Simulation summary

With r2SCAN, we obtain for an O atom (bonded to 1 In, 1 Ga and 2 Zn; 2.65 Å from the defect) at an O vacancy (charge +2; the missing O was bonded to 1 In, 1 Ga and 2 Zn; nearest metals Zn at 1.9 Å, Ga at 2.4 Å, Zn at 2.5 Å, In at 2.6 Å and Ga at 3.4 Å) in amorphous InGaZnO4 (a-InGaZnO4) (remark: not checked against measurements; a learned potential made the glass; includes a lasting rearrangement of the glass; without the cell's charged background, about 0.2 eV higher per unit of positive charge; with the core hole its sign may differ) an O 1s binding energy shift in the initial-state approximation, relative to the O mean in the pristine film of 0.19 eV and an O 1s BE shift (initial state only, same atom, defective minus pristine) of 0.05 eV.